First-principles data

Cd migration by the vacancy mechanism in TaSi2 in P6222 (on Si's site, paired with a vacancy of Si, rich limits set by the pure elements or spontaneous vacancies, ignoring other compounds) was studied in r2SCAN meta-GGA (remark: this method missed its lab check; diffusion in real samples may be far faster), where its diffusion activation energy at the equilibrium vacancy concentration under Ta-rich conditions equals 2.11 eV and its diffusion activation energy at the equilibrium vacancy concentration under Si-rich conditions equals 2.80 eV.